Simulation summary

r2SCAN meta-GGA predicts that CrAl3Mg2S8 (R-3m, rhombohedral) has a mean atomic spin moment of chromium including its induced spin density of 3 μB.
r2SCAN meta-GGA gives Co2K3Br8 (R-3m, rhombohedral) a mean atomic spin moment of cobalt including its induced spin density of 3.52 μB.
r2SCAN+U+rVV10 gives FeBAs2O6 (C2/c, monoclinic) a mean atomic spin moment of iron including its induced spin density of 5 μB.
r2SCAN+rVV10 gives TcH2Br6 (C2/c, monoclinic) a mean atomic spin moment of technetium including its induced spin density of 3 μB.
r2SCAN+rVV10 predicts that GdOI (P4/nmm, tetragonal) has a mean atomic spin moment of gadolinium including its induced spin density of 7 μB.
r2SCAN+U predicts that EuPb3I8 (R-3m, rhombohedral) has a mean atomic spin moment of europium including its induced spin density of 6.96 μB.
r2SCAN meta-GGA predicts that VTiRbS4 (Cm, monoclinic) has a mean atomic spin moment of vanadium including its induced spin density of 2 μB.
r2SCAN meta-GGA gives GaZr2Y2Sb (I4mm, tetragonal) a mean atomic spin moment of zirconium including its induced spin density of 0.89 μB.
r2SCAN meta-GGA predicts that Pd2VSe4 (C2/m) has a mean atomic spin moment of vanadium including its induced spin density of 1.7 μB.
r2SCAN+U predicts that Rh3FeZn2O8 (R-3m, rhombohedral) has a mean atomic spin moment of iron including its induced spin density of 5 μB.
r2SCAN meta-GGA predicts that Mn3Cu2O8 (C2, monoclinic) has a mean atomic spin moment of copper including its induced spin density of 0.87 μB.
r2SCAN meta-GGA predicts that YScMg2 (P4/mmm) has a mean atomic spin moment of scandium including its induced spin density of 0.41 μB.
r2SCAN meta-GGA gives Fe4Ca3P4 (I-43m, cubic) a mean atomic spin moment of iron including its induced spin density of 2.29 μB.
r2SCAN+U+rVV10 gives FeSb2F8 (P-1) a mean atomic spin moment of iron including its induced spin density of 4 μB.
r2SCAN+U+rVV10 predicts that FeRb2Br4 (P-1, triclinic) has a mean atomic spin moment of iron including its induced spin density of 4 μB.
r2SCAN meta-GGA predicts that MnSr2TeO6 (I4/m, tetragonal) has a mean atomic spin moment of manganese including its induced spin density of 4.94 μB.